{"compound": "a Ge dangling bond (backed by two Ge and one Si) with P in place of the Ge near the interface of SiO2 on relaxed Si0.25Ge0.75(001)", "system": "0.5 Å into the Si0.25Ge0.75 from interface 2", "method": "HSE06", "remark": "one site in one model; not checked against measurements", "passivation reaction energy (negative if exothermic) exchanging atoms with black P and Ge (Fermi level at mid-gap of Si0.25Ge0.75) [eV]": -0.91}